TeSe5 (C2), C2 order with 17% unlike pairs by RPBE+D3 (remark: doubtful: it includes the strain energy of another functional's geometry) => energy relative to the C2 ordering with 33% unlike pairs 3.243 meV atom⁻¹